Computed values

monoclinic AlInO₃ [C2/m], (100) facet, 12.6 Å thin film
functional: GGA-PBEsol
specific surface energy: 0.50 J/m^2

trigonal AlBNP [P3m1], (112̄0) facet, 9.5 Å thin film
functional: GGA-PBEsol
remark: doubtful: it includes the strain energy of another functional's geometry
specific surface energy: 1.42 J/m^2

hexagonal Au₃Sc [P6₃/mmc], (0001) facet, 9.6 Å thin film
functional: GGA-PBEsol
remark: doubtful: it includes the strain energy of another functional's geometry
specific surface energy: 1.32 J/m^2

orthorhombic HfMoP₂ [Imm2], (010) facet, 3.4 Å thin film
functional: PET-OMat-S (machine-learned potential)
specific surface energy: 1.87 J/m^2